Calculated properties

InGaZnO₄ in the amorphous phase, O atom (neighbours Zn at 1.90 Å (which has 4 O), Zn at 1.93 Å (5 O), In at 2.05 Å (5 O)), defect-free, quenched sample 3, 1 eV broadening, energy scale calibrated to ZnO's measured peak / LAK with a full core hole on r²SCAN geometries (remark: such values missed their lab check; a learned potential made the glass) / rising-edge energy at 0.25 Mb in the O K-edge absorption spectrum: 531.57 eV / O K-edge XAS centroid (528–548 eV): 538.68 eV / O K-edge XAS peak position (1st of 4 peaks): 534.6 eV / O K-edge absorption peak energy (2nd of 4 peaks): 536.6 eV / oxygen K-edge NEXAFS peak position (3rd peak out of 4): 542.4 eV / oxygen K-edge absorption peak energy (4th of 4 peaks): 546.5 eV
intermediate of the gas-phase ligand exchange CoCp2 + AlCl3 → CoCpCl + AlCpCl2, doublet, with both the old and the new bonds / PW6B95-D3(BJ)//ωB97X-D3(BJ) (remark: not checked against measurements) / H − H(separated reactants) at 298 K: -45.4 kJ mol⁻¹
clean α-Al₂O₃(0001), Cl atom (bonded to Hf, and to Al of the surface; Cl-Hf 2.56 Å, Cl-surface Al 2.29 Å) of intact adsorbed HfCl4, coverage 0.73 per nm² / PBEsol ΔSCF on r²SCAN+rVV10 geometries (remark: not checked against measurements; at best metastable, as a reacted form is lower) / ΔEB(Cl 2p3/2) relative to Hf-bonded Cl in HfCl₄ gas: -1.01 eV
BP (F4̄3m, no. 216), sulfur on a phosphorus site at a coherent twin boundary (CTB) on (111), a rotation twin, charge +1 / r²SCAN (VASP) / QTAIM charge of S in the site adjacent to the fault plane: -1.2 e / minimum S–B separation for the site nearest the fault plane: 1.991 Å / distance of the S atom from its nominal position when occupying the site nearest the fault plane: 0.00 Å / Bader charge of S far from the fault: -1.2 e / smallest sulfur–boron separation well away from the fault: 1.988 Å / distance of the S atom from its ideal site in the bulk-like region far from the fault: 0.00 Å
TiSi₂ (Fddd, no. 70), diffusion of interstitial Br, at rest Br takes a site of Si and pushes that atom out, with a the shortest axis and c the longest, in the fastest direction, along [001] / r²SCAN+rVV10 + harmonic transition-state theory on rescaled r²SCAN geometries and vibrations (remark: not checked against measurements; the small cell strains the saddle, raising its energy; most of the impurity would be trapped at vacancies, so a measured diffusivity would be lower) / log₁₀ D (D in m²/s) at 100 °C: -39.1 / log₁₀ D (D in m²/s) at 400 °C: -24.6 / log₁₀ D (D in m²/s) at 800 °C: -17.9 / diffusion activation energy Q (from the slope of the Arrhenius plot at 400 °C): 2.40 eV / log10 D0 (D0 in m²/s, T = 400 °C): -6.7
aluminum-doped wurtzite Ga₀.₇₅Sc₀.₂₅N (25% of cation sites), stress-free, one quasi-random Ga24Sc12Al12N48 cell / r²SCAN+rVV10 (remark: the same calculation in HSE06 missed its lab check) / calculated Eg (counting any defect levels): 3.33 eV
bare Ru(0001), reaction [C2H5S]* + Ru(EtCp)2 → EtCp* + [C2H5S]Ru(EtCp) (Ru(EtCp)2 = bis(ethylcyclopentadienyl)ruthenium) at a full inhibitor layer of ethanethiol (bound by EtSH → C2H5S* + ½ H2; 6.3 per nm²), less one molecule per cell,, 1.57 nm² cell / r²SCAN+rVV10 (remark: not checked against measurements; from a constrained structure, not a true saddle) / saddle-point energy relative to the isolated reactants: 4.68 eV / reaction barrier from the adsorbed state: 5.34 eV
Ruddlesden-Popper Sr2SnO4, stress-free, space group P42/ncm, the ideal Ruddlesden-Popper cell's axes a ≤ b / LDA (remark: not checked against measurements) / ⟨B–X–B⟩ angle (B = octahedral cation, X = bridging anion): 169.8 degrees
the aqueous cleavage of the Ga-O bond of Ga(OH)F(H2O)-OGa(OH)2(H2O) (a cluster model of Ga2O3) by HF with H3O⁺, 3 further explicit waters, etchant at 1 mol/L, its parts already together, a path on which the metal first binds the new group / ωB97M-V/SMD//B3LYP-D4 (remark: this method missed its lab check; the metal has fewer neighbors than in many solids, so may react far more easily than its film; the metal may hold too few waters; ωB97M-V's barriers on metals are below measured ones; forms with a further bridge, which can be much lower, were left out) / activation free energy at 25 °C (largest rise from the reactants or any earlier minimum): 47.1 kJ mol⁻¹ / log10 of the Eyring rate constant per bond (s⁻¹) at 25 °C and 1 M preassociated etchant: 4.5
α-cristobalite SiO₂(101) surface with 2.4 OSi(CH3)3 and 2.4 OH groups per nm², C atom (in a molecule with no bond to the surface; bonded to H, O and 2 C) of intact adsorbed iPrOH, coverage 0.61 per nm² / r²SCAN on r²SCAN+rVV10 geometries (remark: one of several forms of this termination) / Bader charge on C in the ground state: 0.48 e / atoms-in-molecules (AIM) charge on C with the core vacancy present and its charge counted: -0.58 e / screening electrons gained by the adsorbate with the core hole (Bader count, which overstates charge transfer): 0.09
beta-Si₃N₄ (0001) with 6.0 OH and 6.0 NH groups per nm², reaction O-H* + SiMe3(NMe2) → O-SiMe3* + HNMe2 (SiMe3(NMe2) = (dimethylamino)trimethylsilane), 1.50 nm² cell, gas at 10 Pa / transition-state theory on rev-vdW-DF2//r²SCAN+rVV10 (remark: this method missed its lab check on sticking probabilities; a higher saddle may lie on the way; the saddle covers only part of the step; the slab has a lower form) / log10 of the site-normalized net reaction rate in s⁻¹ at 150 °C, with competing channels neglected: -2.0 / log10 of the site-normalized net reaction rate in s⁻¹ at 250 °C, with competing channels neglected: -2.2 / log10 of the site-normalized net reaction rate in s⁻¹ at 350 °C, with competing channels neglected: -2.3 / log10 of the site-normalized net reaction rate in s⁻¹ at 450 °C, with competing channels neglected: -2.3
ZnO, boron replacing zinc / HSE06 (remark: a further charge may be stable; this method missed its lab check) / most positive stable charge: 1 e / lower end of the stable charge-state range: 0.00 e
H-covered Si(110) surface, band of the Si-H stretch of SiH bonded to Ge and two Si (2 modes per cell) at the reacting site before the step H* + H* → H2(g) (at two bonded surface atoms (Si-H and Ge-H)), 1.3 nm² cell / rev-vdW-DF2 (remark: not checked against measurements) / infrared intensity per cell for polarization perpendicular to the surface: 20 km/mol
gas-phase reaction AlMe2Cl(OH2) → AlMe2Cl + H2O / a collision-limit estimate on ωB97M-V//PBE0-D3(BJ) (remark: not checked against measurements) / log10 of an upper bound on the high-pressure rate constant in s⁻¹ at 200 °C: 8.1 / log10 of an upper bound on the high-pressure rate constant in s⁻¹ at 300 °C: 9.6 / log10 of an upper bound on the high-pressure rate constant in s⁻¹ at 400 °C: 10.6
a free-standing (011) film of 5 cation layers cut from polar orthorhombic (Pmn21) HfO2, indexed on a 3.4 × 5.1 × 3.8 Å cell, 1×2 cell, with 1 × (O²⁻ added on the positive face and O²⁻ taken off on the negative face) per 87 Å² cell / r²SCAN+rVV10 (remark: not checked against measurements; it may have no barrier to the lower form; only metastable) / ⟨M–O⟩ bond length of 2-coordinated O at the negative polar (P⁻) termination: 1.98 Å / average Bader charge of O bonded to 2 cations at the negative polar face: -1.26 e / ⟨M–O⟩ bond length of 3-coordinated O at the negative polar (P⁻) termination: 2.14 Å / average Bader charge of O bonded to 3 cations at the negative polar face: -1.32 e / ⟨M–O⟩ bond length of 4-coordinated O at the negative polar (P⁻) termination: 2.18 Å / average Bader charge of O bonded to 4 cations at the negative polar face: -1.33 e
Al₂O₃/Al₀.₂₅Ga₀.₇₅N(0001) stack, Ga atom (bonded to 2 N at 2.00 to 2.01 Å and 1 Al at 2.77 Å; 2.3 Å from the defect's centre; 0.5 Å into the Al0.25Ga0.75N from the interface at the Ga face (0001) of Al0.25Ga0.75N) at an N vacancy (charge +1; 1.5 Å into the Al0.25Ga0.75N from the interface at the Ga face (0001) of Al0.25Ga0.75N) in a stack / HSE06 ΔSCF (remark: atoms' shifts narrowly missed their lab check; one small model of the interface; the glass has partly ordered; includes a wider rearrangement of the stack; atoms move off their sites) / XPS binding-energy shift of Ga 2p from the same atom's defect-free value: -0.26 eV
bare Mo(110) surface, full inhibitor layer of hexanethiol (bound by HexSH → C6H13* + S* + ½ H2), 1.54 nm² cell, 2.6 molecules per nm² / RPBE//r²SCAN+rVV10 (remark: r2SCAN+rVV10 missed its lab check on layers' densities and losses; the first product reacted further; this form may be reached only by further steps) / mean ΔE_rxn per molecule: -2.43 eV / reaction energy for reinstating the most weakly bound molecule in the layer: -2.24 eV
w-AlN, N_Al center, charge +3, spin 1/2, about Cs symmetry, nucleus: Al with 4 N at 1.88 to 1.91 Å, 3.37 Å from the atom with the most spin / HSE06 (remark: the isotropic part lacks core polarization) / ²⁷Al principal hyperfine constant Aii (smallest in magnitude): 0.06 MHz / ²⁷Al principal hyperfine constant Aii (middle in magnitude): 0.15 MHz / principal ²⁷Al hyperfine coupling of largest magnitude: 1.90 MHz
interstitial sulfur embedded within a suspended 2H-phase MoS₂ monolayer subjected to 2% equibiaxial compression / r²SCAN+rVV10 (remark: the same atoms are lower as another defect; such values missed their lab check) / double donor level (+2/+1) above Ev: -0.45 eV / double donor level (+2/+1) below Ec: 2.48 eV / (+2/+1) charge transition level relative to the vacuum level: -6.55 eV / donor level (+1/0) above Ev: 0.66 eV / donor level (+1/0) below Ec: 1.37 eV / (+1/0) charge transition level relative to the vacuum level: -5.44 eV
H interstitial in amorphous In-Zn-O (In:Zn = 1:1) / r2SCAN (remark: a learned potential made the glass; not checked against measurements) / standard deviation over sites of the lowest single-hop barrier for proton transfer to another O, charge +1: 0.28 eV
the reaction AlH(CH3)2* → AlH(CH3)* + CH3* on Al-terminated θ-CuAl2(001) precovered with 2.2 acac per nm², 1.83 nm² cell, acac: acetylacetonate / RPBE//rev-vdW-DF2 (remark: the surface itself rearranges; the layer rearranges into a higher form than its reference, and a lower one may exist; the layer has a lower arrangement that the search missed; counts from the reactant's rearranged layer; the top lies below the separated reactants or products) / ETS − E(separately adsorbed products): -0.34 eV
Br-covered Al(110) at a coverage of 6.7 Br atoms/nm², starting from the clean surface, 0.90 nm² cell / r²SCAN+rVV10 (remark: this method missed its lab check on level shifts) / surface work function: 5.01 eV / Φ(modified) − Φ(unmodified): 0.83 eV
dissociation of adsorbed Co(CH₂CHCH₂)(CO)₃ into adsorbed Co(CH₂CHCH)(CO)₃ and H on Co/Si-terminated CoSi(100) at a preadsorbed Si coverage of 14.1 nm⁻², 1.56 nm² cell / RPBE//rev-vdW-DF2 (remark: the surface itself rearranges) / saddle-point energy with respect to the gaseous reactant: 1.23 eV
N₂H₄ on the Ge(100)-(2×1):H surface, one H on every dimer atom, coverage 0.78 per nm², intact / r²SCAN+rVV10 (remark: not checked against measurements) / adsorption energy (negative if bound): -0.33 eV
HfF₄ (100), ligand transfer F* + TiCl4 → Cl* + TiFCl3, which hands Cl to a top Hf atom (originally bonded to 6 F), 1.52 nm² cell / transition-state theory on HSE06-D3(BJ)//r²SCAN+rVV10 (remark: r2SCAN+rVV10 missed its lab check on barriers; a higher saddle may lie on the way; a lower path may exist; the products lie above the transition state; the saddle may be that of another motion) / base-10 logarithm of the forward rate per unoccupied site in s⁻¹, from the gas at 1 Torr, 350 °C: 4.0 / log10 of the rate constant (s⁻¹) from the adsorbed state at 150 °C: 8.1 / log10 of the rate constant (s⁻¹) from the adsorbed state at 250 °C: 9.0 / log10 of the rate constant (s⁻¹) from the adsorbed state at 350 °C: 9.7
CH₃NHCH adsorbed on δ-Ni₂Si(100) (b < a < c setting) with Ni termination / optB88-vdW//rev-vdW-DF2 (remark: the same calculation in rev-vdW-DF2 missed its lab check) / reaction energy to form it from the gases CH₄, NH₃ and H₂: 1.77 eV
gas-phase reaction ScCp2(nPr) → ScCp2 + nPr / a collision-limit estimate on CCSD(T)//PBE0-D3(BJ) (remark: not checked against measurements) / log10 of an upper bound on the high-pressure rate constant in s⁻¹ at 200 °C: -8.4 / log10 of an upper bound on the high-pressure rate constant in s⁻¹ at 300 °C: -3.3 / log10 of an upper bound on the high-pressure rate constant in s⁻¹ at 400 °C: 0.2
amorphous Ga-Zn-O with Ga:Zn = 1:2, O atom (neighbours Ga at 1.86 Å (which has 5 O), Zn at 1.91 Å (4 O), Zn at 1.94 Å (4 O); 2.46 Å from the defect) at interstitial H (charge 0; as H on metal; nearest metals Zn at 1.8 Å, Zn at 1.8 Å, Zn at 2.0 Å, Zn at 2.6 Å and Ga at 2.8 Å) / LAK on r²SCAN geometries (remark: a learned potential made the glass; the structure isn't a minimum in HSE06; this form is never the stable one in HSE06) / s-like net spin within the atom's PAW radius: 0.002 electrons / p-orbital spin population in the atom's PAW sphere: 0.071 electrons
gas-phase dissociative electron attachment e⁻ + CF2=CFCH=CH2 → CH2CHCCF2⁻ + F, parent molecule: 1,1,2-trifluoro-1,3-butadiene / B2GP-PLYP-D3(BJ)//ωB97X-D3(BJ) (remark: not checked against measurements) / thermodynamic energy threshold E_thr at 0 K: 3.05 eV
gaseous IrCp(chd), name: (1,3-cyclohexadiene)(cyclopentadienyl)iridium / ωB97X-D3(BJ) / Ir Hirshfeld charge: 0.15 e / charge on the Cp moiety from Hirshfeld population analysis: -0.02 e / Hirshfeld charge on the 1,3-cyclohexadiene ligand: -0.13 e
single Mo adatom on W(110) with Sb in a quarter of its top layer / r²SCAN+rVV10 (remark: the added element's arrangement is assumed) / d_min(adatom–W) at the saddle point of the lowest-energy hopping path: 2.32 Å / elevation above the unadsorbed surface's outermost atom at the activated state of the easiest hop: 0.72 Å / q_Bader(TS), lowest-barrier hop: 0.09 e / abs(ms) of the adatom from Hirshfeld partitioning, saddle point of the lowest-barrier hop: 0.85 μ_B
isolated Kr⁰–Mo⁰ atom pair, lowest electronic state found, head-on collision, by centre-of-mass energy / scalar-relativistic Hartree-Fock (remark: not checked against measurements) / closest-approach distance at 1 eV: 2.595 Å / closest-approach distance at 3 eV: 2.203 Å / closest-approach distance at 10 eV: 1.836 Å / closest-approach distance at 30 eV: 1.505 Å / closest-approach distance at 100 eV: 1.178 Å / closest-approach distance at 300 eV: 0.905 Å